Computed values

* Sr2IrAuIn4 (space group Amm2), (010) surface, 4.5 Å film: DFT (r2SCAN) (remark: doubtful) density of states within about 0.2 eV of the Fermi level 0.533 states/eV per atom
* Sc3P2Bi (space group P6_3/mmc, hexagonal), neutral scandium on the bismuth site (ScBi), 36-atom host supercell: r2SCAN+SOC density of states within about 0.4 eV of the Fermi level 0.442 states/eV per atom
* CuAl2Se4 (space group P-42m, tetragonal), neutral selenium-site vacancy (VSe), 28 atoms per supercell, pure elements as reference: r2SCAN+SOC (remark: doubtful: it includes the strain energy of another functional's geometry) formation energy 1.79 eV
* TlF(010) surface (space group Pmmn, orthorhombic), slab thickness = 8.9 Å: DFT (r2SCAN) theoretical smallest direct gap 3.950 eV
* RbCsAu4AsP (space group F222, orthorhombic): DFT (r2SCAN) (remark: doubtful) extinction coefficient at 589 nm 2.142
* trirutile-type MgBi2O6(001) surface, slab thickness = 9.8 Å: DFT (LDA) (remark: doubtful: it includes the strain energy of another functional's geometry) surface energy 2.01 J/m²
* Mo7Ag (space group P4/mmm, tetragonal), neutral interstitial boron atom (B(i)), 32-atom host supercell, Ag-rich regime: PET-OMat-S (machine-learned potential) formation energy 0.72 eV
* MgLaCoAl2 (space group P4/mmm, tetragonal), nickel substitutional on cobalt (NiCo), substituted fraction x = 1/8: DFT (r2SCAN) substitution energy -0.23 eV
* NbSe2IBr (space group P-1), sheet, 1 layer: DFT (LDA) electron effective mass 0.85 electron masses
* ReSTe (space group F-43m), tin substitutional on rhenium, sublattice concentration 1/16: v2-sregTM (remark: doubtful: the moment doesn't fit the electron count, so bands are partly filled on this k-mesh) net spin moment of the cell 1.762 μB, largest spin moment on one atom 0.493 μB
* CuIn (space group C2/m, monoclinic), lead substitutional on indium (PbIn) (next to 6 Cu and 6 In), substituted fraction x = 1/15: DFT (r2SCAN) substitution energy 0.92 eV
* Hf2GaC (space group P6_3/mmc, hexagonal), zinc substitutional on gallium (ZnGa), substituted fraction x = 1/8: N12 (remark: doubtful: it includes the strain energy of another functional's geometry) substitution energy 1.15 eV
* TaMo4Se10 (space group P1): rVV10 density of states within about 0.4 eV of the Fermi level 0.388 states/eV per atom
* V2Se (space group P4/nmm), sheet, 3 layers: HISS+SOC theoretical band gap 0.00 eV
* PuOBr(100) surface (space group P4/nmm, tetragonal), slab thickness = 8.1 Å: DFT (r2SCAN) largest spin moment on one atom 5.037 μB
* CaF2-type CoSi2, antimony substitutional on cobalt (SbCo), substituted fraction x = 1/8: DFT (LDA) density of states within about 0.4 eV of the Fermi level 0.248 states/eV per atom
* Pd2AuCu2 (space group Cmcm, orthorhombic): hybrid DFT (HSE06) density of states within about 0.4 eV of the Fermi level 0.244 states/eV per atom
* BaSr8Ca4(100) surface (space group I4/m, tetragonal), slab thickness = 14.8 Å: optB88-vdW work function 2.57 eV
* Ti4Ta4W3(110) surface (space group C2/m, monoclinic), slab thickness = 8.9 Å: hybrid DFT (HSE06) density of states within about 0.2 eV of the Fermi level 0.844 states/eV per atom
* Rh3InGaS2 (space group R-3m, rhombohedral): rev-vdW-DF2 density of states within about 0.4 eV of the Fermi level 0.433 states/eV per atom
* In3NP2(110) surface (space group Cmc2_1, orthorhombic), slab thickness = 11.5 Å: N12 ionization energy 5.01 eV
* Ta3Ru(110) surface (space group Fm-3m, cubic), slab thickness = 9.0 Å: DFT (r2SCAN) surface energy 2.76 J/m²
* MgTiZn6 (space group P4/mmm, tetragonal), neutral magnesium on the titanium site (MgTi), 32-atom host supercell: DFT (r2SCAN) mean outward shift of the defect site's first shell of neighbours 0.046 Å, largest shift of a host atom 0.064 Å
* LaScI2Br2 (space group Pm, monoclinic): r2SCAN+D3(BJ) bulk modulus 19 GPa
* TaNbNi2Al4 (space group Cm, monoclinic): DFT (r2SCAN) lattice constant a 8.964 Å, lattice constant b 3.765 Å, lattice constant c 7.602 Å
* Ba5AgZn4 (space group P4/mmm, tetragonal): optB88-vdW (remark: doubtful: it includes the strain energy of another functional's geometry) formation energy -0.18 eV per atom
* Zn12In (space group C2/m, monoclinic), neutral indium on the zinc site (InZn) (site 3 of 3), 26-atom host supercell, In-rich regime: hybrid DFT (HSE06) (remark: doubtful: it includes the strain energy of another functional's geometry) formation energy 0.54 eV
* SrZn3 (space group Pmmn, orthorhombic), magnesium substitutional on zinc (MgZn) (site 1 of 2), 16.7% Mg doping: hybrid DFT (HSE06) density of states within about 0.4 eV of the Fermi level 0.438 states/eV per atom
* LaCo4B (space group P6/mmm, hexagonal), gadolinium substitutional on lanthanum (GdLa) (18-fold site), substituted fraction x = 1/6: hybrid DFT (HSE06) (remark: doubtful: the cell isn't fully relaxed) substitution energy -2.28 eV
* Ti5Nb3CN7 (space group Cm, monoclinic): hybrid DFT (HSE06) density of states within about 0.4 eV of the Fermi level 0.325 states/eV per atom
* Mg2AgGeTe4 (space group I-42m): hybrid DFT (HSE06) density of states within about 0.4 eV of the Fermi level 0.298 states/eV per atom
* ZnHfN2 (space group P3m1, trigonal), phosphorus substitutional on nitrogen (PN) (6-fold site), substituted fraction x = 1/18: hybrid DFT (HSE06) theoretical widest gap near the Fermi level 2.818 eV, theoretical gap between filled and empty levels 2.818 eV